Computed values

compound; method; remark; bond dissociation energy at 298 K (as an enthalpy) [kJ mol⁻¹]
gas-phase reaction BH2Et → BH2 + Et; ωB97M(2)//PBE0-D3(BJ); not checked against measurements; 431.3